Simulation summary

According to PBE+D3(BJ), WMoS2Se2 in P-6m2 (+2% uniaxial strain along [1-100]) (remark: doubtful) has an average high-frequency dielectric constant of 13.13.